Calculated properties

Task: estimate the r2SCAN result for InGa3N4 (P-43m, #215).
Answer: ion-clamped dielectric constant (r²SCAN) 6.15

Task: estimate the r2SCAN result for Ti6GaGe (P-6m2).
Answer: E_ads(F) from r2SCAN -3.284 eV